Computed values

ThCr2Si2-type Ni₂PrAs₂, (001) face, terminated by a half layer of Pr, with As beneath / r2SCAN meta-GGA / E_vac − EF: 2.33 eV
Sn₃GeO₈ (space group No. 71), germanium antisite on the tin site, site 4f at 0.25 0.5 0 / DD-RSH-CAM / full width at half maximum of the emission band at 300 K for electron capture at charge +1: 0.77 eV
TaSi2 (space group I4/mmm), (110) surface, ending in TaSi2 over TaSi2 / r2SCAN meta-GGA / γ_surf: 2.26 J m-2
Pb₀.₇₅V₀.₂₅O (space group No. 129), disordered solid solution / r2SCAN+rVV10 / E_f: -1.38 eV per atom
IrF₃ (space group No. 167), (0001) face, terminated by a half layer of Ir, with 3 F beneath, from the bulk band edges / HSE06 hybrid DFT / EA: 4.76 eV
Pt₃Co (space group No. 221), (110) face, terminated by a half layer of CoPt, with 2 Pt beneath / r2SCAN meta-GGA / change in distance of the outermost Co atoms from the slab midplane on relaxation: -0.27 Å / change in distance of the outermost Pt atoms from the slab midplane on relaxation: -0.17 Å
Sr₃P₆O₆N₈ (space group No. 147), nitrogen-site sulfur, site 6g at 0.03 0.33 0.39, in equilibrium with the phases into which the crystal would decompose / r2SCAN with HSE06 band edges (remark: further charges may be stable) / defect formation energy at mid-gap: 3.40 eV
Zn₁₁Ir₂ (space group No. 217), interchange of one Ir atom and one Zn atom, charge: 0 / r2SCAN meta-GGA / energy cost of swapping two nearby atoms: 0.19 eV
Cd₂MgTe₃ (space group No. 9), cadmium vacancy, site 4a at 0.0 0.25 0.5, in the growth that favours it most / r2SCAN+rVV10 with HSE06 band edges (remark: further charges may be stable) / defect formation energy ΔHD,q (q = +2, EF = EV): 1.69 eV / defect formation energy ΔHD,q (q = 0, EF = EV): 2.22 eV / defect formation energy ΔHD,q (q = -1, EF = EV): 2.50 eV / defect formation energy ΔHD,q (q = -2, EF = EV): 3.50 eV
BiSbBr₆ (space group No. 5) / HSE06 hybrid DFT / computed Eg (monolayer): 3.28 eV
Sn₂Be₂As₃P (space group No. 5), arsenic vacancy, site 2a at 0 0.8 0 / r2SCAN with HSE06 band edges / full width at half maximum of the emission band at 300 K for electron capture at charge +1: 0.25 eV
Sr2O(CN2) (space group R-3m), interstitial H / r2SCAN with HSE06 band edges / (+1/-1) charge transition level above the VBM: 2.90 eV / (+1/-1) charge transition level below the CBM: 2.02 eV